{"compound": "CsAgPbF6", "space_group": "P312", "method": "r²SCAN", "mean Bader effective charge Q_B of Cs [e]": 0.96, "mean Bader effective charge Q_B of Ag [e]": 0.80, "mean Bader effective charge Q_B of Pb [e]": 2.48, "mean Bader effective charge Q_B of F [e]": -0.71}